First-principles data

With r2SCAN+rVV10, we obtain for a free-standing (010) film of 6 cation layers cut from polar orthorhombic (Pca21) Hf0.5Zr0.5O2 (polar axis c, Hf and Zr in alternate planes, in-plane lattice relaxed, with areas as cut, bare) (remark: not checked against measurements) a bulk-normalized polar displacement at the slab center (component along the bulk polarization) of 107 %, an in-plane cation–anion polar displacement magnitude δ∥ at the film center of 0.308 Å and a mid-film cation–anion polar displacement (out-of-plane magnitude) of 0.000 Å.
With r2SCAN+rVV10, we obtain for a free-standing (111) film of 5 cation layers cut from polar orthorhombic (Pca21) ZrO2 (polar axis c, with 4 × (O replaced by 2 F) on each face per 46 Å² cell) (remark: not checked against measurements) a bulk-normalized polar displacement at the slab center (component along the bulk polarization) of 68 %, an in-plane cation–anion polar displacement magnitude δ∥ at the film center of 0.201 Å and a cation off-centring towards the positive face, measured relative to the anions at the film centre of 0.061 Å.
Calculations on an isolated slab with 12 metal-atom layers built from bulk ferroelectric Pca21 HfO2 in the (101) orientation (polar axis c, with 3 H2O taken up on each face and 1 × (H⁺ taken off on the positive face and H⁺ added on the negative face) per 36 Å² cell) with r2SCAN+rVV10 (remark: not checked against measurements) yield a bulk-normalized polar displacement at the slab center (component along the bulk polarization) of 104 %, an in-plane cation–anion polar displacement magnitude δ∥ at the film center of 0.202 Å and a cation off-centring towards the positive face, measured relative to the anions at the film centre of 0.222 Å.